Task: estimate the r²SCAN result for TaNbCo2Si2 [P-4m2, tetragonal].
Answer: lattice parameter a 3.956 Å, unit-cell edge length c 5.596 Å, mass per unit volume 8.490 g/cm³, mean nearest-neighbour distance 2.423 Å, shortest Ta nearest-neighbour distance 2.424 Å and longest center-to-vertex distance in the Ta coordination polyhedron 2.424 Å

Q: What does r²SCAN give for W2IrRh [P4/mmm, tetragonal]?
A: The lattice parameter a is 2.753 Å, the unit-cell edge length c is 7.831 Å, the mass per unit volume is 18.55 g/cm³ and the mean nearest-neighbour distance is 2.753 Å.

Task: estimate the r²SCAN result for CdAlAsSe [R3m].
Answer: lattice parameter a 4.120 Å, unit-cell edge length c 20.74 Å, mass per unit volume 4.793 g/cm³ and mean nearest-neighbour distance 2.482 Å

Q: What does r²SCAN give for CaYPt2 [P4/mmm, tetragonal]?
A: The lattice parameter a is 3.483 Å, the unit-cell edge length c is 6.971 Å, the mass per unit volume is 10.19 g/cm³, the mean nearest-neighbour distance is 2.983 Å, the shortest Pt nearest-neighbour distance is 2.947 Å and the longest center-to-vertex distance in the Pt coordination polyhedron is 3.734 Å.

Task: estimate the r²SCAN result for K2PtSe2 [Immm].
Answer: lattice parameter a 3.764 Å, unit-cell edge length b 7.405 Å, unit-cell edge length c 9.713 Å, mass per unit volume 5.291 g/cm³, mean nearest-neighbour distance 2.833 Å and average nearest-neighbor distance around Se (CN = 2) 2.492 Å

Q: What does r²SCAN give for Mg2BiN [R-3m, rhombohedral]?
A: The lattice parameter a is 3.308 Å, the unit-cell edge length c is 22.27 Å, the mass per unit volume is 6.412 g/cm³ and the mean nearest-neighbour distance is 2.445 Å.

Task: estimate the GGA-PBEsol result for MgAl5 [P1, triclinic].
Answer: lattice parameter a 2.903 Å, unit-cell edge length b 5.500 Å, unit-cell edge length c 6.948 Å, mass per unit volume 2.566 g/cm³ and mean nearest-neighbour distance 2.825 Å

Q: What does rVV10 give for GePTe3 [R-3, rhombohedral] (-1.5% biaxial strain in the (0001) plane)?
A: The lattice parameter a is 6.980 Å, the unit-cell edge length c is 21.76 Å, the mass per unit volume is 5.277 g/cm³, the mean nearest-neighbour distance is 2.608 Å, the shortest Te nearest-neighbour distance is 2.648 Å and the longest center-to-vertex distance in the Te coordination polyhedron is 2.653 Å.

Task: estimate the r²SCAN result for Sc2ZnAl3 [R-3m, rhombohedral] (-0.75% biaxial strain in the (0001) plane).
Answer: lattice parameter a 5.299 Å, unit-cell edge length c 12.85 Å, mass per unit volume 3.767 g/cm³, mean nearest-neighbour distance 2.784 Å, shortest Sc nearest-neighbour distance 3.089 Å and longest center-to-vertex distance in the Sc coordination polyhedron 3.246 Å

Q: What does r²SCAN give for Al5As4Sb [R3m, rhombohedral]?
A: The lattice parameter a is 4.084 Å, the unit-cell edge length c is 50.11 Å, the mass per unit volume is 3.829 g/cm³ and the mean nearest-neighbour distance is 2.476 Å.

Task: estimate the r²SCAN result for Pt2AuZn3 [P4/mmm, tetragonal] (at 3 GPa).
Answer: lattice parameter a 2.841 Å, unit-cell edge length c 10.73 Å, mass per unit volume 15.02 g/cm³ and mean nearest-neighbour distance 2.661 Å

Q: What does r²SCAN give for BaSrSn2Se4 [P2/m, monoclinic]?
A: The lattice parameter a is 7.687 Å, the unit-cell edge length b is 4.434 Å, the unit-cell edge length c is 7.687 Å, the mass per unit volume is 5.230 g/cm³, the mean nearest-neighbour distance is 3.095 Å and the lattice angle β of the conventional cell is 109.4 deg.

Q: What does r²SCAN give for SrCaAu2Zn [Imm2, orthorhombic] (+1% uniaxial strain along [001])?
A: The lattice parameter a is 4.239 Å, the unit-cell edge length b is 6.351 Å, the unit-cell edge length c is 9.146 Å, the mass per unit volume is 7.917 g/cm³, the mean nearest-neighbour distance is 2.883 Å and the shortest Sr nearest-neighbour distance is 3.182 Å.

Q: What does r²SCAN give for SnSi7 [I-42m] (at 4 GPa)?
A: The lattice parameter a is 5.500 Å, the unit-cell edge length c is 10.98 Å, the mass per unit volume is 3.153 g/cm³, the mean nearest-neighbour distance is 2.349 Å, the shortest Sn nearest-neighbour distance is 2.528 Å and the longest center-to-vertex distance in the Sn coordination polyhedron is 2.528 Å.

Task: estimate the r²SCAN result for CsH2I [Pmmn, orthorhombic].
Answer: lattice parameter a 5.501 Å, unit-cell edge length b 5.695 Å, unit-cell edge length c 8.097 Å, mass per unit volume 3.428 g/cm³ and mean nearest-neighbour distance 1.979 Å

Task: estimate the r²SCAN result for ZrVSn [I4/mmm, tetragonal].
Answer: lattice parameter a 3.937 Å, unit-cell edge length c 15.16 Å, mass per unit volume 7.372 g/cm³, mean nearest-neighbour distance 2.802 Å and average nearest-neighbor distance around Zr (CN = 5) 2.895 Å